Within PBEsol + Landauer transport, the Co-doped Σ3 (112)[1-10] symmetric tilt grain boundary of fcc Rh (on Rh sites, solute coverage 1.41 atoms/nm²) (remark: the same calculation in r2SCAN missed its lab check on pure metals' clean boundaries; what a magnetic solute adds depends strongly on the functional; may not be converged) is found to have an additional specific resistance due to the solute of 0.017 fΩ m², a specific resistance of 0.402 fΩ m², an electron reflection coefficient R (mean) of 48.0 % and a ballistic Landauer conductance per unit area of 1.194 ×10¹⁵ S/m².

The reaction Si-H + CH3OH → Si-OCH3 + H2 of one molecule with one Si-H bond in hydrogenated amorphous silicon, with 10% H (modelled as H12Si108) (at one 1.49 Å bond picked for a low product, with the attacked Si bonded to 1 H and 3 Si, and the leaving H to 1 Si, with the molecule beside it, before it reacts) was studied in r²SCAN+rVV10 (remark: a learned potential made the glass), where its internuclear distance r between the attacked silicon and the leaving hydrogen equals 1.49 angstrom, its r(Si_attacked–O_molecule) equals 3.69 angstrom, its distance between the attacking molecule's oxygen and the transferring hydrogen equals 0.97 angstrom and its r(H···H) between the transferring and leaving atoms equals 2.04 angstrom.

zinc blende Al0.75Sc0.25N with Mg on 8.33% of the cation sites and Zr on 8.33% of the cation sites (stress-free, one quasi-random Al28Sc12Zr4Mg4N48 cell) was studied in DFT (LDA) (remark: not checked against measurements), where its a-axis length equals 4.533 angstrom.

Within r²SCAN on r²SCAN+rVV10 geometries, a C atom (in C7H9; bonded to H and 2 C, and to Ru of the surface; one of 4 alike) of the adsorbed product of the step Ru(EtCp)2 → Ru(EtCp)* + EtCp* on bare Ru(0001) surface (adsorbate coverage of 0.99 per nm²) (remark: the product may have lower forms) is found to have a C Bader charge (ground state) of -0.15 e, a Bader charge on core-ionised C, counting the hole's positive charge of -1.20 e, an increase in the adsorbate's Bader electron population with the core hole (an overestimate of the charge transfer) of 0.87 and a range (max − min) of C 1s shifts over like atoms in the initial-state approximation of 0.47 eV.

polar orthorhombic HfO2 (space group 29) with cation-site Ca at 6.25% and compensating O vacancies on 3.12% of the O sublattice (εxx = εyy = +2% referred to the polar phase's (001) plane, this phase's own lowest-energy orientation, one SQS realization, Hf30Ca2O62) was studied in DFT (LDA) (remark: not checked against measurements), where its smallest of the three pseudocubic lattice parameters equals 4.925 angstrom, its pseudocubic lattice parameter bpc, with apc ≤ bpc ≤ cpc equals 5.080 angstrom and its length of the longest pseudocubic cell edge equals 5.294 angstrom.

One He atom in non-crystalline SiOCN with 11 atom % H (represented by Si40O40N18C10H14) (at one cell's bottleneck, in a ring of 8 Si, 2 C, 1 N and 5 O atoms, centred 2.14 Å from the nearest atom of the undisturbed glass, closest contact He to H 2.19 Å) was studied in r²SCAN+rVV10 (remark: the glass is a bond-switching model), where its hop length equals 8.1 angstrom, its max. net displacement of a matrix atom in the diffusion jump equals 0.0 angstrom, its diffusion barrier of that individual hop from its less stable site, with coarser settings equals 0.31 eV and its saddle-point energy of that single hop relative to its lower-energy endpoint (lower-precision settings) equals 0.33 eV.

gaseous HfCl4(OH2) (name: aquatetrachlorohafnium) was studied in binary-encounter-Bethe (BEB) theory on G0W0 levels//ωB97X-D3(BJ) (remark: not checked against measurements), where its maximum total electron-impact ionization cross section equals 20.1 Å² and its E(σ_max) for electron-impact ionization equals 70 eV.

Within DFT-r2SCAN, Pt_Ti in a-Ti47N33O20 (site-averaged) (remark: not checked against measurements; a learned potential made the glass) is found to have a substitutional energy with respect to bulk platinum and bulk titanium of 3.65 eV.

Within DFT-HSE06, a vacancy of Al next to interstitial H in θ-Al2O3 [C2/m] (charge -1, spin 1/2, on the Al site with 4 O at a mean 1.77 Å, about Cs symmetry, nucleus: Al with 4 O at 1.75 to 1.80 Å, 4.32 Å from the atom with the most spin, mean of 2 alike) (remark: the isotropic part lacks core polarization) is found to have an isotropic component of the aluminum-27 hyperfine interaction of 0.61 MHz and a ²⁷Al anisotropic hyperfine constant b (A∥ = a + 2b) of 0.33 MHz.

A surface O atom (bonded to Hf, and to Sb of the adsorbate; accepting an H bond from O; level with the adsorbate-free surface's top heavy atom) beside the adsorbed product of the step O-H* + Sb(NMe2)3 → O-Sb(NMe2)2* + HNMe2 on hydroxylated monoclinic HfO2(-111) surface (2.3 terminal OH/nm², 2.3 bridging OH/nm²) (adsorbate coverage of 0.76 per nm²) was studied in HSE06 ΔSCF on r²SCAN+rVV10 geometries (remark: its lab check passed, but had no case like this; the product may have lower forms; less sure, as electrons probably drifted into a level that the hole pulls down), where its EB(O 1s) (adsorbate-free surface E_vac = 0, calibrated to one experimental line) equals 535.36 eV and its XPS chemical shift of O 1s from the substrate component equals 0.17 eV.

interstitial H in amorphous In-Mg oxide (In:Mg = 5:1) (charge -1, with H bonded to In at 1.83 Å, In at 2.13 Å, and 2.49 Å from the nearest O) was studied in DFT-r2SCAN (remark: a learned potential made the glass; this method's wavenumbers just missed their lab check), where its highest harmonic vibrational frequency of H equals 1426 cm^-1 and its net Bader charge of H equals -0.44 e.

A Ga atom (with a share of the trapped electrons; neighbours O at 1.87, 1.87 and 1.93 Å; nearest metal In at 2.65 Å; 3.41 Å from the defect) at interstitial H (charge -1; as a hydroxyl; nearest metals Ga at 2.4 Å, In at 2.5 Å, In at 2.6 Å, Ga at 2.9 Å and In at 3.1 Å) in amorphous 3:1:1 indium-gallium-zinc oxide was studied in DFT-r2SCAN (remark: such values missed their lab check; a learned potential made the glass; it may ionize in a larger cell; metals trap two of the electrons, and in HSE06 such forms are almost never as stable as charge +1; includes a lasting rearrangement of the glass; the sign means little, as η is near 1), where its C_Q (e²qQ/h) of ⁷¹Ga equals 13.6 MHz and its asymmetry ηQ of the quadrupole coupling tensor equals 0.70.

The band of the O-H stretch of OH bonded to Ga and In (mixed with the O-H stretch of OH bonded to two Zn; one mode per cell) at the reacting site after the step O-H* + O-SiH3* → (O)2SiH2* + H2 (earlier: SiH3(NiPr2) binds at O-H and loses NiPr2 as HNiPr2) on amorphous InGaZnO4 slab bearing 6.9 OH per square nanometer of surface (in-plane cell area of 1.2 nm²) was studied in DFT-PBEsol (remark: one small patch, and a learned potential made the glass; the product may have lower forms), where its average interatomic distance in the bonds that stretch equals 0.975 angstrom.

Iodine trapped by the aluminum vacancy in Ni2Al3 [P-3m1] (lowest-energy Al site) was studied in r²SCAN+rVV10 on rescaled r²SCAN geometries (remark: not checked against measurements; the lowest interstitial has a host atom off its site, which may take a high barrier to reach; in the undisturbed crystal it would dissolve less, bind to vacancies much more strongly and perhaps move faster; includes the vacancy's move to another kind of site), where its log₁₀(N_vac/N_host) for a trapped I fraction of 0.5 at T = 100 °C equals -57.1, its log₁₀(N_vac/N_host) for a trapped I fraction of 0.5 at T = 400 °C equals -31.6 and its log₁₀(N_vac/N_host) for a trapped I fraction of 0.5 at T = 800 °C equals -19.8.

Within DFT-HSE06, a N substitutional on O paired with interstitial F (N_{O}–F_{i}) in alpha-quartz silicon(IV) oxide [P3221] (total magnetization (μB): 1 for q = -1, 0 for q = -2) (remark: it has rearranged away from the named sites; the pair isn't bound at some charges; other motions may carry the capture; one vibration describes it poorly; such barriers missed their lab check, and real ones can be far lower) is found to have a hole capture barrier from Marcus theory (initial charge state -2) of 0.93 eV.

An O atom (bonded to 4 Zn; to 5 Zn without the defect; 3.18 Å from the defect) at an O vacancy holding one H (charge +1; as H on metal; the missing O was bonded to 1 Ga and 2 Zn; nearest metals Zn at 1.7 Å, Zn at 1.9 Å, Ga at 2.4 Å, Zn at 2.8 Å and Zn at 2.8 Å) in amorphous Ga-Zn oxide (Ga:Zn = 1:5) was studied in DFT-r2SCAN (remark: not checked against measurements; a learned potential made the glass; without the cell's charged background, about 0.2 eV higher per unit of positive charge; with the core hole its sign may differ), where its O 1s binding energy shift without final-state effects, relative to the O average in the defect-free film equals -0.39 eV and its O 1s BE shift (initial state only, same atom, defective minus pristine) equals 0.10 eV.

Within DFT-r2SCAN, the N-N pair (N off-centre on a vacant Ni site) in NiSi [Pnma] (MnP type structure, 96-site supercell, 5.44 Å apart, on lattice sites 4.08 Å apart, sharing no host neighbours, each N beside 3 Si and 1 Ni) (remark: not checked against measurements; may include binding to the vacancy beside N; the interaction reaches far, so further shells and periodic images may matter) is found to have an Eb (positive if bound) of 0.099 eV.

4H-SiC (P63mc) with Mn on 1.56% of the Si sites (7.6×10²⁰ cm⁻³) (periodic array of neutral dopants, site beside 4 C (quasi-cubic), at the undoped r2SCAN lattice, site symmetry 3m, no spin-orbit coupling) was studied in DFT-r2SCAN (remark: not checked against measurements; another form is close in energy, and other methods may prefer it), where its Mn character at the bottom of the conduction band equals 20 % and its energy of the minority-spin conduction band edge relative to the majority-spin edge equals -0.199 eV.

Within DFT-r2SCAN, a Zn atom (bonded to 4 O; 2.47 Å from the defect) at an O vacancy (charge 0; the missing O was bonded to 1 Ga and 3 Zn; nearest metals Ga at 1.4 Å, Zn at 2.0 Å, Zn at 2.4 Å, Zn at 2.5 Å and Ga at 3.4 Å) in amorphous ternary oxide containing gallium and zinc in a mole ratio of 1 to 2 (remark: such values missed their lab check; a learned potential made the glass; includes a lasting rearrangement of the glass) is found to have a QCC C_Q for Zn-67 of 28.2 MHz and an asymmetry ηQ of the quadrupole coupling tensor of 0.42.

One boron atom captured by a single vacancy in nickel [Fm-3m] (ferromagnetic, equilibrium vacancy concentration, B2H6 and H2 at 1 bar each, assuming no compound formation) was studied in r²SCAN on rescaled RPBE geometries (remark: not checked against measurements; this functional tends to overestimate metals' moments; beyond the dilute limit, so only a formal value), where its common logarithm of the equilibrium B-to-host atom ratio in solid solution at 400 °C equals 0.4 and its common logarithm of the equilibrium B-to-host atom ratio in solid solution at 800 °C equals 3.0.

gaseous TeCl(NHtBu) (name: (tert-butylamido)chlorotellurium) was studied in ωB97X-D3(BJ), where its Te–Cl separation equals 2.362 angstrom, its Te–N separation equals 1.954 angstrom and its Cl–Te–N angle equals 103 degrees.

Interstitial Na in GaAlSb2 [P-4m2] (an ordered alloy) was studied in HSE06 + a hydrogenic model with r²SCAN's band mass (remark: a lower state may be missing; spin-orbit coupling matters here, and is left out; this method missed its lab check), where its charge-state transition level (0/+) referenced to the VBM equals 1.08 eV and its charge-state transition level (0/+) under the CBM equals 0.01 eV.

surface decomposition of SiBr2CH3* to SiBrCH3* + Br* on the Si termination of Mo5Si3(110) was studied in RPBE//rev-vdW-DF2 (remark: the saddle is mainly another motion than the bond's breaking), where its activation energy (Ea) relative to the adsorbed reactant state equals 0.11 eV.

Zr(NMe2)4 adsorbed on bare Cu2O(111) (undissociated, 0.81 molecules/nm²) was studied in r²SCAN+rVV10 (remark: not checked against measurements), where its energy of adsorption, negative when adsorption is favorable equals -4.10 eV.